DFT-PBEsol predicts that the band of the bend of GeH bonded to Ge and two Si (2 modes per cell) at the reacting site before the step GeH3* → GeH* + H2(g) (at two bonded surface atoms (Ge-GeH3 and Ge-H)) on otherwise H-covered Si(110) (1.3 nm² cell) (remark: not checked against measurements; rough, from few k-points) has a per-cell infrared absorption intensity summed over x and y in the surface plane of 490 km/mol.
r2SCAN+rVV10 predicts that the band of the O-H stretch of OH bonded to Hf (the highest in wavenumber of 3 such; one mode per cell) at the reacting site before the step Hf-O-H* + SiH3(NiPr2) → Hf-O-SiH3* + HNiPr2 (earlier: HfCl4 binds at O-H and loses Cl as HCl, then H2O replaces the grafted group's Cl with OH, releasing HCl (three times)) on α-cristobalite SiO2(101) with 4.9 single silanols per nm² (1.6 nm² cell) (remark: not checked against measurements) has a surface-normal component of the infrared intensity per cell of 100 km/mol.